Simulation summary

crystal  space group  case  theory  remark  result
Zr3Pd4Bi2Sb2  I-42m  -  r2SCAN + spin-orbit coupling  The undoped crystal's own electrons and holes change the coefficient by 10 μV/K or more up to 10¹⁸ per cm³ at 600 K and up to 10¹⁹ at 900 K, and the second set's often at heavier doping and lower temperature too. Those values, of which some even have their sign reversed, hang on the gap, and on giving electrons and holes the same relaxation time. HSE06 gives these bands a gap of 0.58 eV  Seebeck tensor component Saa at 300 K without doping -117 μV/K; Seebeck tensor component Saa at 600 K without doping 21 μV/K; Seebeck tensor component Saa at 900 K without doping 23 μV/K; intrinsic c-axis thermopower at 300 K -812 μV/K; intrinsic c-axis thermopower at 600 K -499 μV/K; intrinsic c-axis thermopower at 900 K -340 μV/K
Ag2BO2F  Cmcm  electron transport  r2SCAN + spin-orbit coupling  -  S at carrier concentration 1e+18 cm⁻³ and T = 300 K -466 μV/K; S at carrier concentration 1e+19 cm⁻³ and T = 300 K -272 μV/K; S at carrier concentration 1e+20 cm⁻³ and T = 300 K -104 μV/K; S at carrier concentration 1e+21 cm⁻³ and T = 300 K -25 μV/K
zirconium molybdate  C2/m  electron transport  r2SCAN + spin-orbit coupling  -  S at carrier concentration 1e+18 cm⁻³ and T = 300 K -531 μV/K; S at carrier concentration 1e+19 cm⁻³ and T = 300 K -335 μV/K; S at carrier concentration 1e+20 cm⁻³ and T = 300 K -159 μV/K; S at carrier concentration 1e+21 cm⁻³ and T = 300 K -64 μV/K
C15b HfNi5  -  -  r²SCAN  -  αV/3 at 300 K 10.3 ppm/K; mean αL (300–1000 K) 10.9 ppm/K; full-QHA average linear expansion coefficient α at 300 K 10.9 ppm/K; average Gruneisen parameter at 300 K 1.91; thermal pressure coefficient γV at 300 K 6.2 MPa/K; zero-point lattice expansion ΔV/V 0.44 % of volume
Ba4Sn2O  P21/m  -  HSE06 + spin-orbit coupling  -  intrinsic carrier concentration ni at T = 300 K 3e+19 cm^-3; intrinsic carrier concentration ni at T = 600 K 7.7e+19 cm^-3; intrinsic carrier concentration ni at T = 900 K 1.4e+20 cm^-3
Ba2LaZn2TaO8  P4/mmm  electron transport  r2SCAN + spin-orbit coupling  The undoped crystal's own electrons and holes change the coefficient by 10 μV/K or more up to 10¹⁸ per cm³ at 300 K, up to 10¹⁹ at 600 K and up to 10²⁰ at 900 K, and the second set's often at heavier doping and lower temperature too. Those values hang on the gap, and on giving electrons and holes the same relaxation time. r2SCAN usually makes a gap too narrow. HSE06 gives these bands a gap of 1.27 eV  S at carrier concentration 1e+18 cm⁻³ and T = 300 K -411 μV/K; S at carrier concentration 1e+19 cm⁻³ and T = 300 K -261 μV/K; S at carrier concentration 1e+20 cm⁻³ and T = 300 K -76 μV/K
Ca2PbAlF9  P-1  -  r2SCAN+rVV10  -  specific heat cv at 298 K 0.559 J/g·K
sodalite-type Li4Be3(AsO4)3Cl  -  600 K  r²SCAN  -  median mean free path Λ of thermal energy carriers 57 nm; median group velocity of heat-carrying phonons 3.3 km s⁻¹; median relaxation time τ of the heat carriers 16 ps
Na8CeSi6O18  R-3m  electron transport  r2SCAN + spin-orbit coupling  The electrons are so heavy that they may hop rather than move in bands, which the calculation assumes  S at carrier concentration 1e+19 cm⁻³ and T = 900 K -722 μV/K; S at carrier concentration 1e+20 cm⁻³ and T = 900 K -526 μV/K; S at carrier concentration 1e+21 cm⁻³ and T = 900 K -348 μV/K
BaPt2P3  P21/c  600 K  r²SCAN  -  a-axis κph within one 100 nm crystallite 1.1 W/mK; lattice thermal conductivity κL of an individual 100 nm crystallite along the b axis 1.2 W/mK; lattice contribution to the thermal conductivity along c within one grain of size 100 nm 0.80 W/mK
ordered Cd0.2Zn0.8Se  I-4m2  -  r²SCAN  signs depend on the cell's orientation  NLO coefficient d31 -25.8 pm/V
ordered LiBa0.5Ca0.5P  P-3m1  300 K  r²SCAN  -  median mean free path Λ of thermal energy carriers 19 nm; median group velocity of heat-carrying phonons 2.7 km s⁻¹; median relaxation time τ of the heat carriers 7.8 ps